Computed values

r²SCAN gives In5Ga2 in P-1 a G of 10.1 GPa, a Young's modulus of 27.9 GPa, a Poisson's coefficient ν of 0.38, a mass density of 6.75 g/cc, a B of 39.2 GPa and a universal anisotropy factor AU of 0.66.
r²SCAN gives Sc5ZrIr6 in Immm, orthorhombic a DOS at the Fermi level (SOC included) of 0.55 per eV per atom and a cohesive energy Ec including the spin-orbit interaction of 6.39 eV/atom.